First-principles data

orthorhombic calcium zirconium trioxide, n-type conduction by HSE06+SOC → thermopower at 300 K for a doping level of 1e+18 cm⁻³ -480 μV K⁻¹, thermopower at 300 K for a doping level of 1e+19 cm⁻³ -286 μV K⁻¹, thermopower at 300 K for a doping level of 1e+20 cm⁻³ -127 μV K⁻¹, thermopower at 300 K for a doping level of 1e+21 cm⁻³ -82 μV K⁻¹
potassium chloroaurate (space group P21/c, monoclinic), p-type conduction by r2SCAN+SOC (remark: The undoped crystal's own electrons and holes change the coefficient by 10 μV/K or more up to 10¹⁸ per cm³ at 900 K, and the second set's often at heavier doping and lower temperature too. Those values hang on the gap, and on giving electrons and holes the same relaxation time. r2SCAN usually makes a gap too narrow. HSE06 gives these bands a gap of 2.59 eV; The holes are so heavy that they may hop rather than move in bands, which the calculation assumes) → thermopower at 300 K for a doping level of 1e+18 cm⁻³ 671 μV K⁻¹, thermopower at 300 K for a doping level of 1e+19 cm⁻³ 473 μV K⁻¹, thermopower at 300 K for a doping level of 1e+20 cm⁻³ 276 μV K⁻¹, thermopower at 300 K for a doping level of 1e+21 cm⁻³ 85 μV K⁻¹
ordered Cd0.5Zn0.5SiP2 (space group I-4, tetragonal), p-type conduction by r2SCAN+SOC → thermopower at 300 K for a doping level of 1e+18 cm⁻³ 532 μV K⁻¹, thermopower at 300 K for a doping level of 1e+19 cm⁻³ 342 μV K⁻¹, thermopower at 300 K for a doping level of 1e+20 cm⁻³ 183 μV K⁻¹, thermopower at 300 K for a doping level of 1e+21 cm⁻³ 73 μV K⁻¹
Na2SnTeO6 (space group P21/c, monoclinic), n-type conduction by r2SCAN+SOC → thermopower at 300 K for a doping level of 1e+18 cm⁻³ -401 μV K⁻¹, thermopower at 300 K for a doping level of 1e+19 cm⁻³ -210 μV K⁻¹, thermopower at 300 K for a doping level of 1e+20 cm⁻³ -68 μV K⁻¹
high-temperature barium metasilicate, n-type conduction by HSE06+SOC → thermopower at 300 K for a doping level of 1e+18 cm⁻³ -386 μV K⁻¹, thermopower at 300 K for a doping level of 1e+19 cm⁻³ -197 μV K⁻¹, thermopower at 300 K for a doping level of 1e+20 cm⁻³ -60 μV K⁻¹
Cu2InGaTe4 (space group I-42m), holes by r2SCAN+SOC (remark: The undoped crystal's own electrons and holes change the coefficient by 10 μV/K or more up to 10¹⁸ per cm³ at 300 K, up to 10¹⁹ at 600 K and up to 10²⁰ at 900 K, and the second set's often at heavier doping and lower temperature too. Those values, of which some even have their sign reversed, hang on the gap, and on giving electrons and holes the same relaxation time. r2SCAN usually makes a gap too narrow. HSE06 gives these bands a gap of 0.62 eV) → thermopower at 300 K for a doping level of 1e+18 cm⁻³ 182 μV K⁻¹, thermopower at 300 K for a doping level of 1e+19 cm⁻³ 238 μV K⁻¹, thermopower at 300 K for a doping level of 1e+20 cm⁻³ 91 μV K⁻¹, thermopower at 300 K for a doping level of 1e+21 cm⁻³ 33 μV K⁻¹
Ba3LaScS6 (space group R-3c), electrons by r2SCAN+SOC → thermopower at 300 K for a doping level of 1e+18 cm⁻³ -677 μV K⁻¹, thermopower at 300 K for a doping level of 1e+19 cm⁻³ -478 μV K⁻¹, thermopower at 300 K for a doping level of 1e+20 cm⁻³ -279 μV K⁻¹, thermopower at 300 K for a doping level of 1e+21 cm⁻³ -78 μV K⁻¹
diantimony triselenide (space group C2/m, monoclinic), p-type conduction by HSE06+SOC → thermopower at 300 K for a doping level of 1e+18 cm⁻³ 467 μV K⁻¹, thermopower at 300 K for a doping level of 1e+19 cm⁻³ 278 μV K⁻¹, thermopower at 300 K for a doping level of 1e+20 cm⁻³ 137 μV K⁻¹, thermopower at 300 K for a doping level of 1e+21 cm⁻³ 57 μV K⁻¹
BaGa(BO3)F2 (space group P63/m, hexagonal), n-type conduction by HSE06+SOC → thermopower at 300 K for a doping level of 1e+18 cm⁻³ -399 μV K⁻¹, thermopower at 300 K for a doping level of 1e+19 cm⁻³ -208 μV K⁻¹, thermopower at 300 K for a doping level of 1e+20 cm⁻³ -64 μV K⁻¹
Ba2Al2O5 (space group Imma), holes by HSE06+SOC → thermopower at 300 K for a doping level of 1e+18 cm⁻³ 681 μV K⁻¹, thermopower at 300 K for a doping level of 1e+19 cm⁻³ 483 μV K⁻¹, thermopower at 300 K for a doping level of 1e+20 cm⁻³ 292 μV K⁻¹, thermopower at 300 K for a doping level of 1e+21 cm⁻³ 142 μV K⁻¹
YSeS (space group Immm, orthorhombic), n-type conduction by HSE06+SOC → thermopower at 300 K for a doping level of 1e+18 cm⁻³ -591 μV K⁻¹, thermopower at 300 K for a doping level of 1e+19 cm⁻³ -393 μV K⁻¹, thermopower at 300 K for a doping level of 1e+20 cm⁻³ -199 μV K⁻¹, thermopower at 300 K for a doping level of 1e+21 cm⁻³ -46 μV K⁻¹
PbAlO(BO3) (space group Pnma), electrons by r2SCAN+SOC → thermopower at 300 K for a doping level of 1e+18 cm⁻³ -638 μV K⁻¹, thermopower at 300 K for a doping level of 1e+19 cm⁻³ -440 μV K⁻¹, thermopower at 300 K for a doping level of 1e+20 cm⁻³ -245 μV K⁻¹, thermopower at 300 K for a doping level of 1e+21 cm⁻³ -72 μV K⁻¹